Calculated properties

Al–N bond cleavage in AlF₂(H₂O)-NHAl(OH)₂(H₂O) (a cluster model of AlN) by HCl in aqueous solution, extra explicit H2O: 3, etchant: 1 mol/L, preassociated, pathway: metal binds incoming ligand first
functional: r2SCAN-D4/SMD//B3LYP-D4
remark: this method missed its lab check; the metal has fewer neighbors than in many solids, so may react far more easily than its film; the metal may hold too few waters; ωB97M-V's barriers on metals are below measured ones; forms with a further bridge, which can be much lower, were left out
ΔG‡ at 25 °C (maximum rise in G from the reactants or any prior minimum): 69.7 kJ/mol
log10 of the Eyring rate constant per bond (s⁻¹) at 25 °C and 1 M preassociated etchant: 0.6

acetic acid adsorbed on fluorinated rutile GeO2(110), with 5.6 terminal F and 5.6 bridging F per nm², coverage 0.93 per nm², reacted: split into C2H4OF (with F from the surface, unbound) and O (on Ge), 1 C-O bond opened
functional: rev-vdW-DF2//r2SCAN+rVV10
remark: not checked against measurements; depends on the slab's thickness; other products may be lower
energy of reactive adsorption from the gas phase, negative for exothermic adsorption: -0.78 eV

near-interface V_Ge in a SiO₂/Si₀.₅Ge₀.₅(001) stack (Si₀.₅Ge₀.₅ strained to the Si lattice), depth in Si₀.₅Ge₀.₅ = 4.9 Å relative to interface 1, first-shell neighbours 2×Ge, 2×Si
functional: TASK
remark: one site in one model; the same calculation in HSE06 missed its lab check
spacing of the (q/q−1) and (q+1/q) charge transition levels, U_eff = ε(q/q−1) − ε(q+1/q), at q = 0: 0.54 eV

Cu (Fm-3m), cleavage fracture on a (100) plane decorated with Rh_Cu substitutional defects, 3.92 Rh atoms/nm² (1 per 4 primitive in-plane cells), charge-neutral supercell, cleavage plane between atomic layers 1.79 Å apart, Rh in the crystal prior to cleavage
functional: r²SCAN
QTAIM atomic charge q(Rh): -0.43 e
nearest Rh–Cu separation: 2.527 Å

BAs (F-43m) with S on 3.12% of the As sites (1.1×10²¹ cm⁻³), periodic array of neutral dopants, at the undoped r2SCAN lattice, no spin-orbit coupling
functional: r²SCAN
remark: not checked against measurements
EF − E_CBM of the pure host at equal electron concentration with a homogeneous compensating background charge: 0.301 eV

cubic Y₂O₃, complex formed by an oxygen self-interstitial and yttrium-site germanium, charge 0, spin 1/2, on the Y site with 6 O at a mean 2.28 Å, about C1 symmetry, nucleus: O with 1 Ge at 1.81 Å and 3 Y at 2.33 to 2.44 Å, 4.92 Å from the atom with the most spin
functional: r2SCAN on HSE06 geometries
remark: this charge is never the stable one; in a test radical the isotropic part was over 25% off the all-electron value
Fermi contact hyperfine coupling a_iso of ¹⁷O: -5.87 MHz
¹⁷O dipolar hyperfine coupling T (A∥ = a_iso + 2T): -3.30 MHz

alpha-Al₂O₃ (R-3c), complex formed by aluminum-site zirconium and oxygen-site fluorine, charge +1, spin 1/2, about C1 symmetry, nucleus: F with 2 Al at 1.79 to 1.98 Å and 1 Zr at 2.12 Å, part of the defect, 2.12 Å from the atom with the most spin
functional: HSE06
spin density integrated over the atom's Voronoi cell: 0.076 electrons
local s-channel spin population (PAW-sphere projection): 0.001 electrons
p-projected spin magnetization within the atom's PAW sphere: 0.018 electrons

Si diffusion along the Σ5 (001) twist grain boundary in bcc Mo
functional: GGA-PBEsol
remark: the same calculation in r2SCAN missed its lab check
diffusion activation energy along [310], including any defect formation: 2.66 eV
diffusion activation energy along [-130], including any defect formation: 2.66 eV
minimum activation energy over directions, referenced to bulk diffusion: -1.42 eV
minimum Qgb plus segregation energy, relative to lattice diffusion: -2.22 eV

Al in place of W at the WSi₂(110) (tetragonal) / TiN(111) (N-terminated) coincidence interface, lowest-energy site, one solute atom per 0.71 nm², 4:9 surface unit cell match, twist angle 0.2°, TiN strain 1.2% and 0.4%
functional: r²SCAN
remark: an idealized interface, with no sites tried inside the TiN
distance between the aluminum solute and its closest nitrogen neighbor: 1.95 Å
distance between the aluminum solute and its closest silicon neighbor: 2.59 Å
Bader partial charge of the Al impurity atom: 2.26 e
Voronoi atomic volume of segregated Al: 12.9 Å3

Ir(100): cyclo[C(O)CCH₂CHCCCH₂CH₂]* → cyclo[C(O)CCHCHCCCH₂CH₂]* + H*
functional: r2SCAN+rVV10//rev-vdW-DF2
remark: not checked against measurements
energy of reaction with all species adsorbed separately: -0.21 eV

MgO (Fm-3m), F on O's site next to Sc on Mg's site, charge +1, spin 1/2, about C2v symmetry, nucleus: Sc with 5 O at 2.12 to 2.20 Å and 1 F at 2.26 Å, part of the defect and with the most spin
functional: HSE06
remark: transition-metal guests' couplings missed their lab check; the orbital term is left out, and may be large
isotropic component of the ⁴⁵Sc hyperfine interaction: -139 MHz
⁴⁵Sc dipolar hyperfine coupling constant T (A∥ = a_iso + 2T): -41.5 MHz

gaseous Mo(NCMe)2, name: bis(acetonitrile)molybdenum
functional: binary-encounter-Bethe (BEB) theory on G0W0 levels//ωB97X-D3(BJ)
remark: not checked against measurements
electron-impact total ionization cross section (TICS) at 50 eV: 19.4 Å²
electron-impact total ionization cross section (TICS) at 70 eV: 20.4 Å²
electron-impact total ionization cross section (TICS) at 100 eV: 19.8 Å²
electron-impact total ionization cross section (TICS) at 200 eV: 15.7 Å²
electron-impact total ionization cross section (TICS) at 500 eV: 9.23 Å²
electron-impact total ionization cross section (TICS) at 1000 eV: 5.60 Å²

bare rutile TiO₂(110), ordered monolayer of the sulfonic acid C6H6O3S (R-SO3H → RSO3* + H*, R = phenyl, H* on a surface anion), packing density 2.61 molecules/nm², 1 per supercell
functional: rev-vdW-DF2
remark: sensitive to the slab's thickness
average number of bonds formed with the substrate: 2 per molecule
mean bond length between adsorbate O and surface Ti: 2.10 Å

amorphous form of In₂O₃, O atom (neighbours In at 2.09 Å (which has 6 O), In at 2.09 Å (6 O), In at 2.11 Å (5 O); 3.87 Å from the defect) at an O vacancy holding one H (charge -1; as H on metal; the missing O was bonded to 3 In; nearest metals In at 1.7 Å, In at 1.9 Å, In at 2.2 Å, In at 3.3 Å and In at 3.7 Å)
functional: r2SCAN ΔSCF
remark: not checked against measurements; a learned potential made the glass; the structure isn't a minimum in HSE06; it may ionize in a larger cell; metals trap two of the electrons, and in HSE06 such forms are almost never as stable as charge +1; without the cell's charged background, about 0.2 eV higher per unit of positive charge
ΔEB(O 1s) with respect to the pristine-film O average: -0.53 eV

gaseous Ti(vinyl)(NMe2)3⁻, doublet, anion of: tris(dimethylamido)(vinyl)titanium
functional: ωB97X-D3(BJ)
zero-point energy EZP: 7.683 eV

cubic CdTe, cadmium-site copper, total magnetization (μB): 1 for q = 0, 0 for q = -1
functional: r2SCAN + one-dimensional multiphonon theory with HSE06 coupling
remark: from an extrapolated curve; near or past the s-wave limit, so it only shows fast capture; such values missed their lab check badly, and real capture can be far faster
direct multiphonon hole capture cross-section at 300 K, charge state -1: 4.2e-14 cm²